Calculated properties

compound & symmetry & case & method & remark & result \\
\hline
the reaction Co(tmeda)(C2H4)Cl* → Co(tmeda)Cl* + C2H4* on Al/Co-terminated CoAl(110) & - & tmeda: tetramethylethylenediamine & RPBE//rev-vdW-DF2 & a pose with a barely broken bond is lower; may include the slab's own magnetism & E$_{a}$ from the adsorbed reactant 0.12 eV \\
CH$_{3}$C(CH$_{3}$)OH* → CH$_{3}$C(CH$_{3}$)O* + H* on Cu(111) & - & - & optB88-vdW//rev-vdW-DF2 & the same calculation in rev-vdW-DF2 missed its lab check & E$_{a}$ from the adsorbed reactant 0.44 eV \\
Al$_{7}$BN$_{8}$ & Cm, no. 8 & molybdenum incorporated on the aluminum sublattice, ordered alloy, Wyckoff position 4b, coordinated by 4 N at an average distance of 1.90 Å & r²SCAN & the spin is unsure & unpaired electron count at charge +3 0.0; unpaired electron count at charge +2 1; unpaired electron count at charge +1 2; unpaired electron count at charge -2 3; m$_{loc}$(Mo), q = +2, PAW-sphere projection 0.79 μ_B; m$_{loc}$(Mo), q = +1, PAW-sphere projection 1.57 μ_B \\
gaseous ReO3Me⁺ & - & doublet, rearranged, cation of: methyltrioxorhenium & ωB97X-D3(BJ) & - & energy of zero-point vibrations 1.320 eV; lowest harmonic vibrational wavenumber 29 cm-1; highest ν$_{harm}$ 3218 cm-1 \\
clean surface of Al$_{2}$O$_{3}$ in the amorphous phase & - & F atom (bonded to H, and to Al of the surface; donating an H bond to O) of intact adsorbed HF, 0.90 nm⁻² coverage & HSE06 ΔSCF on r2SCAN+rVV10 geometries & its lab check passed, but had no case like this; one small patch, and a learned potential made the glass; at best metastable, as a reacted form is lower & F 1s BE (vs. E$_{vac}$ of the adsorbate-free surface, one-point calibration to experiment) 692.50 eV \\
hydroxylated monoclinic HfO2(-111), with 2.3 terminal OH and 2.3 bridging OH per nm² & - & reaction O-H* + HfI4 → O-HfI3* + HI (first ligand exchange), 1.31 nm² cell & ωB97M-V//r2SCAN+rVV10 & r2SCAN+rVV10 missed its lab check on barriers; a higher saddle may lie on the way; a lower path may exist & transition-state energy relative to the separated reactants -1.88 eV; barrier for the back reaction of the adsorbed products 0.69 eV \\
indium gallium oxide (amorphous, 1 In per 1 Ga) & - & In atom (bonded to 5 O; 3.52 Å from the defect) at an O vacancy (charge 0; the missing O was bonded to 3 In; nearest metals In at 1.7 Å, In at 1.9 Å, In at 2.6 Å, Ga at 3.4 Å and Ga at 3.5 Å) & LAK on r2SCAN geometries & such values missed their lab check, which had only other elements; a learned potential made the glass & ¹¹⁵In NMR quadrupolar coupling parameter C_Q 338 MHz \\
low-k organosilicate glass (SiCOH) with a 2:3 CH3:Si ratio (Si$_{27}$C$_{18}$O$_{45}$H$_{54}$ supercell) & - & one CO2 molecule, energetically preferred site in one glass model, centered 2.53 Å from the nearest atom of the unperturbed network, closest approach O–H at 2.45 Å, guest at rest & r2SCAN+rVV10 & the glass is a bond-switching model & 7th highest guest harmonic frequency in the frozen-host approximation 100 cm-1; 8th highest guest harmonic frequency in the frozen-host approximation 80 cm-1; 9th highest guest harmonic frequency in the frozen-host approximation 60 cm-1 \\